Q: What does harmonic transition-state theory on r2SCAN+rVV10//rev-vdW-DF2 give for BF(ads) → B(ads) + F(ads) on Mo(321) with 23.4 B atoms per nm² preadsorbed (surface cell area 1.11 nm²) (remark: the same calculation in rev-vdW-DF2 missed its lab check on clean surfaces' barriers; the surface itself rearranges; the layer rearranges into a lower form than its reference; the layer has a lower arrangement that the search missed)?
A: The log10 of the reverse rate constant in s⁻¹ at 300 °C, per site at unit coverages is 7.7.